{"formula": "La2O2Se", "sg": "P-3m1", "case": "uniaxial [0001] strain of -2%", "xc": "DFT (LDA)", "remark": "doubtful", "average electron effective mass [mₑ]": 0.88}